Simulation summary

HSE06 on r²SCAN geometries run on InGaZnO₄ quenched into the amorphous state at 3 K ps⁻¹, Ga atom (bonded to 4 O; to 5 O without the defect; 3.45 Å from the defect) at interstitial H (charge -1; as H on metal; nearest metals In at 1.8 Å, Ga at 2.1 Å, Ga at 2.6 Å, Ga at 2.8 Å and Ga at 2.8 Å) (remark: such values missed their lab check; a learned potential made the glass; usually not the lowest form at this charge; includes a lasting rearrangement of the glass) finished: ⁷¹Ga quadrupole coupling C_Q (eQV_zz/h) = -20.8 MHz